Simulation summary

Calculations on SrPdO3 (P63mc) with MS1 yield a mean electron effective mass of 1.95 m_e.

With optB88-vdW, we obtain for LaAgSeTe (R-3m) a mean electron effective mass of 0.45 m_e.

Calculations on orthorhombic Sc2FeRuIn2 (No. 38) with r2SCAN (remark: doubtful: the gap is so narrow that the bands may be inverted) yield a mean electron effective mass of 6.79 m_e.

Calculations on rhombohedral SrPtH2 (No. 166) with r2SCAN yield a mean electron effective mass of 0.33 m_e.